| crystal | space group | case | functional | remark | result |
|---|---|---|---|---|---|
| MnP-type iridium monosilicide | - | Ir/Si site exchange, charge: 0 | r²SCAN | - | site-exchange energy for two neighboring atoms 3.43 eV |
| cubic Ta4Ba3O12 | Im-3m | - | r²SCAN | - | calculated electronic band gap Eg with SOC included 0.00 eV |
| Co2Mn0.25Hf0.75Sn | Fm-3m | random-alloy phase | r²SCAN | - | mean atomic volume 14.6 A^3/atom |
| κ-Mo4Zr9O3 | - | (0001) slab, top layer MoO3, then 3 Zr | r²SCAN | - | work function 3.32 eV |
| triclinic Te2O3F2 | P-1 | nitrogen substituting for oxygen, 2i, frac. coords. 0.39 0.15 0.07, growth conditions minimizing the defect's E_form | r2SCAN+rVV10 with HSE06 band edges | further charges may be stable | defect formation energy with EF halfway between the VBM and CBM 2.66 eV |
| cubic AlRhFeTi | F-43m | vacant aluminum site, defect formation energy minimized over growth conditions | r2SCAN with HSE06 band edges | further charges may be stable | defect formation energy with EF halfway between the VBM and CBM 3.24 eV |
| hexagonal chromium(III) nitride | P-6m2 | (10-11) slab, top layer N, then Cr and, on the other side, top layer Cr, then N | r²SCAN | - | averaged surface energy E_surf 1.74 J/m^2; average of the principal surface stresses (mean of both faces, tension positive) 4.1 N/m |
| TaRhSn | F-43m | (331) surface, ending in Ta over Rh, from the bulk band edges | HSE | - | EA 2.97 eV |
| La3BO3N2 | Pnma | (100) surface, ending in O over O and O, from the bulk band edges | r²SCAN | - | ionisation energy 4.48 eV |
| triclinic Ti2O9P2 | P-1 | fluorine substituting for oxygen, 2i, frac. coords. 0.25 1.0 0.11, growth conditions minimizing the defect's E_form | r2SCAN with HSE06 band edges | further charges may be stable | defect formation energy with EF halfway between the VBM and CBM -0.47 eV |
| tetragonal Bi2MnCa | P4/nmm | (001) slab, top layer a half-occupied layer of Bi, then Ca | r2SCAN+rVV10 | - | local magnetic moment of the topmost Mn atoms 4.17 Bohr magnetons |
| monoclinic hafnium dioxide | - | niobium substituting for hafnium next to nitrogen at an interstitial site | HSE | Nb_Hf–N_i can rearrange into a lower defect; N_i(-3) can rearrange into a lower defect; the host may rearrange around N_i(-3); N_i can rearrange into a lower defect | binding energy Eb (energy released on pairing) for (Nb_Hf–N_i)⁴⁻ from Nb_Hf¹⁻ + N_i³⁻ -0.17 eV |
| indium monophosphide | - | indium–phosphorus divacancy | HSE | v_In(0) can rearrange into a lower defect; the host may rearrange around v_In(0); v_In can rearrange into a lower defect | binding energy Eb (energy released on pairing) for Fermi level at the valence band maximum 1.48 eV; binding energy Eb (energy released on pairing) for neutral defects 2.98 eV |
| trigonal germanium antimonide | P-3m1 | - | HSE | - | calculated band gap of the monolayer 1.09 eV |
| olivine-type Mg2SiS4 | Pnma | - | r²SCAN | - | E_form -1.33 eV/atom |
| spinel cobalt(II) chromite | - | (111) slab, top layer a half-occupied layer of Cr, then Co | r2SCAN+U | - | local magnetic moment of the topmost Cr atoms 2.86 Bohr magnetons; local magnetic moment of the topmost Co atoms 2.46 Bohr magnetons |
| monoclinic K3BAs2 | C2/c | (001) slab, top layer K, then As, from the bulk band edges | r2SCAN+rVV10 | - | ionisation energy 2.46 eV |
| orthorhombic Mg2GeSe4 | Pnma | aluminum substituting for germanium, defect formation energy minimized over growth conditions | r2SCAN with HSE06 band edges | further charges may be stable | formation energy E_f of the defect with charge +1 for a Fermi level at the top of the valence band 1.15 eV; formation energy E_f of the defect with charge 0 for a Fermi level at the top of the valence band 0.89 eV; formation energy E_f of the defect with charge -1 for a Fermi level at the top of the valence band 1.38 eV |
| rhombohedral RhLiF6 | R-3 | (10-14) slab, top layer F, then F | r²SCAN | - | direction-averaged surface stress (tensile positive) 0.2 N/m |
| rutile germanium oxide | - | fluorine substituting for oxygen next to fluorine substituting for oxygen | HSE | - | binding energy Eb (energy released on pairing) for (F_O–F_O)²⁺ from F_O¹⁺ + F_O¹⁺ -0.25 eV |
| monoclinic NbCrCa2O6 | P21/c | - | r2SCAN+U | - | dNN(Cr–O) 1.98 angstrom; dNN(Nb–O) 1.98 angstrom; dNN(Ca–O) 2.34 angstrom |
| Na5Hf2F13 | C2/m | Pr on Na's site, site 2a at 0 0 0 | HSE | 4f levels left out | (1+/2+) defect level above the top of the valence band 7.24 eV; (1+/2+) defect level below the bottom of the conduction band 1.78 eV; (0/1+) defect level above the top of the valence band 7.75 eV; (0/1+) defect level below the bottom of the conduction band 1.27 eV; (1-/0) defect level above the top of the valence band 8.57 eV; (1-/0) defect level below the bottom of the conduction band 0.45 eV |
| tetragonal ordered ZnGe0.5Si0.5N2 | I-4 | vacant zinc site, 2c (0, 0.5, 0.25) | r2SCAN with HSE06 band edges | - | number of singly occupied orbitals in the +4 charge state 0.00; number of singly occupied orbitals in the +2 charge state 0.00; number of singly occupied orbitals in the +1 charge state 1; number of singly occupied orbitals in the -1 charge state 1; number of singly occupied orbitals in the -2 charge state 0.00 |
| MgCN2 | R-3m | Zn on Mg's site, in the growth that favours it most | r2SCAN with HSE06 band edges | - | formation energy E_f of the defect with charge 0 for a Fermi level at the top of the valence band 1.75 eV; formation energy E_f of the defect with charge -1 for a Fermi level at the top of the valence band 6.47 eV; formation energy E_f of the defect with charge -2 for a Fermi level at the top of the valence band 11.38 eV |